Simulation summary

We ran rev-vdW-DF2 on AlH3(N(CH3)3) adsorbed on Ru(0001) precovered with 13.8 Al per nm² (1.02 nm² cell) (remark: an adsorbed state may be short-lived) and found that its shortest bond from adsorbate Al to surface Al is 2.58 Å, its shortest bond from adsorbate H to surface Al is 1.68 Å, its Al-N bond length within the adsorbate is 2.07 Å, its longest C-N bond length within the adsorbate is 1.49 Å and its longest Al-H bond length within the adsorbate is 1.98 Å.